Compound & Space group & Case & Method & Surface energy [J/m²] \\
\hline
Ba$_{3}$Au$_{3}$Ag$_{2}$ & Cmcm, No. 63 & (010) surface, 11.6 Å thick & DFT-r2SCAN & 0.46 \\